Simulation summary

r2SCAN+rVV10 predicts that a surface Ta atom (bonded to 5 N, and to N of the adsorbate; 0.4 Å below the adsorbate-free surface's top heavy atom; one of 2 alike) beside intact adsorbed W(NtBu)2(NMe2)2 on distorted form of the adsorbate-free c-TaN(100) surface (adsorption density 0.65 nm⁻²) (remark: the thin slab distorts; the surface is metastable, as it has a lower form; at best metastable, as a reacted form is lower; a bond of the surface opens) has a distance from Ta to its nearest bonded N neighbour of 2.26 Å, a distance from Ta to its farthest bonded N neighbor of 2.47 Å and a Ta(surface)-N(adsorbate) bond distance of 2.21 Å. r2SCAN+rVV10 gives the ligand transfer F* + CCl4 → Cl* + CFCl3, which hands Cl to the added Al atom (originally bonded to 5 F) on α-AlF3(01-12) with one added AlF3 unit (1.92 nm² cell) a r(Cl-Al) at the TS, bond formed of 2.31 Å, a r(C-F) at the TS, bond formed of 3.61 Å, a carbon-chlorine distance in the transition-state geometry, for the bond that breaks of 2.22 Å, a fluorine-aluminum distance in the transition-state geometry, for the bond that breaks of 1.64 Å and a lower bound on the imaginary frequency of the transition state of 77 cm^-1. HSE06 on r2SCAN geometries predicts that a Ga atom (bonded to 4 O at 1.82 to 1.92 Å) (the 3rd highest in coupling of 3 such) in amorphous Ga-Zn-O with Ga:Zn = 5:1 (pristine, quenched model 6) (remark: such values missed their lab check; a learned potential made the glass) has a ⁷¹Ga C_Q of -22.6 MHz. r²SCAN predicts that Cr migration by the vacancy mechanism in RuAl (Pm-3m) (on Al's site, paired with a vacancy of Al, rich limits set by the pure elements or spontaneous vacancies, ignoring other compounds) (remark: this method missed its lab check; the vacancy wasn't relaxed in its final electronic state; diffusion in real samples may be far faster) has an Ea for diffusion, equilibrium cv, Ru-rich of 6.00 eV and an Ea for diffusion, equilibrium cv, Al-rich of 7.42 eV. LAK + Landauer transport predicts that Cl at the Σ9 (114)[1-10] symmetric tilt boundary in face-centred cubic Rh (substitutional (Rh replaced), solute loading 3.26 atoms per nm²) (remark: the same calculation in r2SCAN missed its lab check on pure metals' clean boundaries; the solute changed the boundary's structure; may not be converged; the boundary changed form in its last relaxation) has an excess specific resistance relative to the clean boundary of 0.115 fΩ m², a resistance-area product of 0.514 fΩ m², an average electron reflection coefficient of 55.1 % and a ballistic Landauer conductance per unit area of 1.073 ×10¹⁵ S/m². LAK on r2SCAN geometries gives an In atom (bonded to 5 O; 3.14 Å from the defect) at an O vacancy with one H 2.5 Å away (charge -1; as H on metal; the missing O was bonded to 4 In; the metals nearest to the vacant site are In at 1.9 Å, In at 2.0 Å, In at 2.0 Å, In at 2.4 Å and In at 3.7 Å) in amorphous InGaZnO_x (In/Ga/Zn molar ratio 4/1/1) (remark: such values missed their lab check, which had only other elements; a learned potential made the glass; the structure isn't a minimum in HSE06; it may ionize in a larger cell; metals trap two of the electrons, and in HSE06 such forms are almost never as stable as charge +1; includes a lasting rearrangement of the glass) a ¹¹⁵In quadrupole coupling C_Q (eQV_zz/h) of 232 MHz. r2SCAN molecular dynamics gives the recoil ejection of Zr from the surface of bare ZrN(100) (kick along the outward normal to the Zr atom, which has 5 Zr-N bonds to the surface and lies 0.14 Å below the highest atom, 0.84 nm² cell at 0 K) (remark: not checked against measurements; the free atom's calculated spin isn't the real one's; from the kinematics of one elastic head-on hit from behind, so not a sputtering threshold) a He ion energy at which the maximum energy transfer equals the threshold recoil energy of 61.2 eV, a Ne ion energy at which the maximum energy transfer equals the threshold recoil energy of 16.6 eV, an Ar ion energy at which the maximum energy transfer equals the threshold recoil energy of 11.6 eV, a Kr ion energy at which the maximum energy transfer equals the threshold recoil energy of 9.88 eV, a Xe ion energy at which the maximum energy transfer equals the threshold recoil energy of 10.2 eV and a minimum incident electron energy to transfer the threshold recoil energy of 314 keV. HSE06 on r2SCAN geometries predicts that a Ga atom (bonded to 4 O; 3.70 Å from the defect) at an O vacancy holding one H (charge -1; as H on metal; the missing O was bonded to 1 Ga and 3 Zn; nearest metals Zn at 1.6 Å, Zn at 1.8 Å, Ga at 1.9 Å, Zn at 2.0 Å and In at 3.4 Å) in amorphous-phase InGaZnO4 (remark: such values missed their lab check; a learned potential made the glass; metals trap two of the electrons, and in HSE06 such forms are almost never as stable as charge +1) has a ⁷¹Ga C_Q of 9.8 MHz. RPBE//rev-vdW-DF2 predicts that the reaction Hf(MeCp)2(NH3)* → Hf(MeCp)2* + NH3* on Hf/N-terminated HfN(100) (remark: no saddle, as the path falls straight to the products; the top lies below the separated reactants or products) has a top of the proposed energy profile, referenced to the adsorbed reactant of -0.03 eV. LDA on r2SCAN+rVV10 geometries gives the Ag/o-Hf0.5Zr0.5O2/Ag stack in short circuit ((001)-oriented Pca2_1 film, (110)-oriented metal) (8-cation-layer film, cation-ordered, fcc Ag electrodes strained to the film's lattice, monodomain, sharp interfaces, polarization referenced to the cubic fluorite phase) (remark: the same calculation in HSE06 missed its lab check; the electrode is strained by up to 6.8%; an electrode reconstructed) an n-type Schottky barrier with polarisation pointing away from the interface of 2.44 eV, a Schottky barrier for electrons ΦBn (P toward the contact) of 1.92 eV, a depth of the valence-band maximum below the electrode Fermi level (P away from the interface) of 1.58 eV and a hole injection barrier at the electrode to which the polarization points of 2.10 eV. PBEsol predicts that ScAl3 (Pm-3m, no. 221) (L1_2 structure, at 4 GPa hydrostatic pressure, uniaxial tension along [111], other stresses relaxed, stress and strain measured from the pressurized state) has a tensile stress (true) at 1% extension of 2.11 GPa, a tensile stress (true) at 2.5% extension of 4.97 GPa, a tensile stress (true) at 5% extension of 9.03 GPa, a tensile stress (true) at 7.5% extension of 12.3 GPa, a tensile stress (true) at 10% extension of 15.1 GPa and a tensile stress (true) at 12.5% extension of 17.3 GPa. B2GP-PLYP-D3(BJ)//ωB97X-D3(BJ) predicts that gaseous CrO2(OH) (name: hydroxodioxochromium) (remark: not checked against measurements; the double hybrid and the other functionals disagree; spin-contaminated; this method's vertical and adiabatic electronic energies are in an impossible order, so at least one is poor) has an adiabatic electron affinity of 3.88 eV. LAK on r2SCAN geometries predicts that an O atom (bonded to 2 In and 2 Zn; 2.54 Å from the defect) at an O vacancy with one H 3.4 Å away (charge -1; as H on metal; the missing O was bonded to 3 In and 1 Zn; the metals nearest to the vacant site are In at 1.7 Å, In at 2.0 Å, In at 2.4 Å, In at 2.5 Å and Zn at 3.7 Å) in amorphous In-Zn-O with In:Zn = 5:1 (remark: such values missed their lab check; a learned potential made the glass; the structure isn't a minimum in HSE06; it may ionize in a larger cell; metals trap two of the electrons, and in HSE06 such forms are almost never as stable as charge +1) has a nuclear quadrupole coupling constant C_Q of ¹⁷O of -1.58 MHz. rev-vdW-DF2 with HSE06 band edges gives Ag on Ga's site in GaAlSb2 (P-4m2) (an ordered alloy, with the pure elements as reservoirs) (remark: not checked against measurements) an E_form (EF at midgap) of 1.58 eV and a favoured charge state with the Fermi energy at the middle of the band gap of -2 e. HSE06 gives a normal Si–Si bond with one extra Cl near the interface of Si(001) with nitrided SiO2 (Si side of interface 1, d = 1.2 Å) (remark: one site in one model; the defect moves or rebonds away from this site) a net spin moment, q = 0 of 1 Bohr magnetons, a shortest interatomic distance from the Cl atom to a bonded neighbour, Si, charge state 0 of 2.149 Å, an IAO-based partial atomic charge on Cl at total charge 0 of -0.32 e and a maximum on-site spin moment from Hirshfeld partitioning, on Si, charge state 0 of 0.42 Bohr magnetons. r2SCAN molecular dynamics predicts that one impact of a neutral 25 eV Ar atom on initially bare TiN(100), after adding 8.4 O per nm² (incident along the normal, aimed at a point 0.1 Å from the highest Ti atom, on a line that passes 0.10 Å from Ti at the top and 1.90 Å from O 0.2 Å above the top, slab at 0 K, depths below the host's highest atom, negative above it) (remark: one trajectory, not a mean) has a kinetic energy of the target slab 44.8 fs into the simulation of 14.18 eV, a kinetic energy of the target slab 63.7 fs into the simulation of 11.85 eV, a kinetic energy of the target slab 82 fs into the simulation of 7.66 eV, a kinetic energy of the target slab 122.3 fs into the simulation of 7.51 eV and a kinetic energy of the target slab 246.1 fs into the simulation of 6.25 eV. r2SCAN+rVV10 gives the band of the rock of CH3 bonded to Ga (the lower in wavenumber of 2 such; 2 modes per cell) at the reacting site after the step Hf-O-H* + GaMe3 → Hf-O-GaMe2* + CH4 (earlier: HfCl4 binds at O-H and loses Cl as HCl, then H2O replaces the grafted group's Cl with OH, releasing HCl (three times)) on hydroxylated (101) face of α-cristobalite SiO2 with 4.9 OH nm⁻² present as single silanols (1.6 nm² surface cell) (remark: not checked against measurements; the product may have lower forms) a surface-normal component of the infrared intensity per cell of 7.1 km/mol. rev-vdW-DF2 gives BHF adsorbed on the Ir (100) facet (remark: some starts fell apart, so it may be short-lived) a net QTAIM charge on the adsorbate of 0.06 e, an adsorbate-induced work function change, one adsorbate per 1.19 nm² of 0.18 eV and a harmonic ν_max of the adsorbate of 2350 cm^-1. RPBE//r2SCAN+rVV10 predicts that the etch step (*Ge)(*Si)(*SiF)SiF + F(g) → (*Si)(*SiF)SiF2 + *Ge• (F• breaking the Si-Ge back bond, from the Si side; Ge in place of one of the site's Si neighbours) on silicon (100)-(2×1) with a single fluorine on each dimer atom (1.18 nm² supercell) (remark: not checked against measurements; its electronic state is in doubt) has a reaction energy from the separated reactants to the product of -3.50 eV. r2SCAN ΔSCF predicts that the F_{O}–Al_{Ge} center in hexagonal GeO2 (charge 0, atom: O with 1 Al at 1.70 Å and 1 Ge at 1.72 Å, 1.7 Å from the defect) (remark: such values missed their lab check) has a ΔBE(O 1s) vs. defect-free bulk of -0.76 eV, an initial-state contribution to the O 1s core-level shift relative to the perfect crystal of -1.05 eV and a final-state contribution to the O 1s core-level shift relative to the perfect crystal of 0.29 eV. harmonic transition-state theory on rev-vdW-DF2 predicts that the reaction SiH3Cl* → SiH3* + Cl* on Si-terminated CoSi2(111) precovered with 1.3 iPr-amd per nm² (1.49 nm² cell, iPr-amd: N,N'-diisopropylacetamidinate) (remark: this method missed its lab check on clean surfaces' barriers) has a log10 kf(200 °C) in s⁻¹ of 3.5, a log10 kf(300 °C) in s⁻¹ of 4.9, a log10 kf(400 °C) in s⁻¹ of 6.0, a log₁₀(k_−1/s⁻¹), reverse step, per site with θ = 1 for each reacting adsorbate, T = 300 °C of -0.7 and a log10 of the reactive uptake coefficient at 300 °C, excluding site blocking by the layer of -7.6. rev-vdW-DF2 gives Ni(iPr-dad)2 adsorbed on Ni/Si-terminated NiSi(010) (axes b < a < c) (iPr-dad: 1,4-diisopropyl-1,4-diazabutadiene) (remark: this method missed its lab check on binding energies) a harmonic-oscillator adsorption free energy at 10 Pa, 200 °C of -1.66 eV, a harmonic-oscillator adsorption free energy at 10 Pa, 300 °C of -1.31 eV and a harmonic-oscillator adsorption free energy at 10 Pa, 400 °C of -0.97 eV. r²SCAN predicts that layered hexagonal (held flat) GaN with Zn on 16.7% of the cation sites and Si on 16.7% of the cation sites (clamped to the wurtzite phase's (0001) plane at +2% biaxial strain, one quasi-random Ga32Zn8Si8N48 cell) (remark: not checked against measurements) has a total energy relative to the wurtzite-structure film of 480.1 meV per formula unit. HSE06-D3(BJ)//r2SCAN+rVV10 predicts that the etch step *Ga + *NH2 + HF(g) → *Ga-F + NH3(g) (HF turning NH2 into NH3; once the site has reacted with 1 HF) on (10-10)-oriented GaN with one Ga–NH2 bond per surface Ga and one N–H bond per surface N (cell area 0.99 nm²) has a calculated HOMO–LUMO gap of the thin slab before the step, including surface states of 3.59 eV, a highest occupied orbital energy of the initial slab on the absolute vacuum scale of -6.04 eV, an E_LUMO (slab, before reaction, vs. vacuum) of -2.45 eV, a calculated band gap Eg of the thin slab after reaction (surface states included, any gas-phase product removed) of 3.56 eV, a vacuum-aligned highest occupied level of the product slab, free of gaseous products of -6.28 eV and a lowest unoccupied energy level of the slab relative to vacuum after the reaction step and removal of any gaseous product of -2.72 eV.